First-principles data

Mg3Cr2Si3O12 (space group Ia-3d) | r2SCAN+U (remark: without LO-TO splitting) | top zone-centre optical mode: 1045 cm⁻¹